formula, symmetry, system, method, remark, result
IrRhZnGa, F-43m, "(110) surface, 4.2 Å film", HSE06, -, density of states within about 0.2 eV of the Fermi level 0.381 states/eV per atom
Y2Rh3Au, R-3m, "Ni substituting for Au, 1 in 4", BEEF-vdW, doubtful: it includes the strain energy of another functional's geometry, substitution energy -0.11 eV